DFT results

H loss from cyclo[CH2CH2CH2CHCH]* to the surface, giving cyclo[CH2CH2CHCHCH]* + H*, on Mo(111) / harmonic transition-state theory on optB88-vdW//rev-vdW-DF2 (remark: the same calculation in rev-vdW-DF2 missed its lab check on barriers) / log10 of the forward rate constant in s⁻¹ (200 °C): 10.6 / log10 of the forward rate constant in s⁻¹ (300 °C): 11.0 / log10 of the forward rate constant in s⁻¹ (400 °C): 11.3 / log10 of the backward rate constant in s⁻¹ (300 °C, per site at unit coverages): 7.8 / log10 of the reaction probability per collision from the gas (300 °C): 0.0
the reaction CH2CHC* → CHCHC* + H* on Ru(10-11) / harmonic transition-state theory on optB88-vdW//rev-vdW-DF2 (remark: the same calculation in rev-vdW-DF2 missed its lab check on barriers) / log10 of the forward rate constant in s⁻¹ (200 °C): 10.3 / log10 of the forward rate constant in s⁻¹ (300 °C): 10.8 / log10 of the forward rate constant in s⁻¹ (400 °C): 11.1 / log10 of the backward rate constant in s⁻¹ (300 °C, per site at unit coverages): 7.3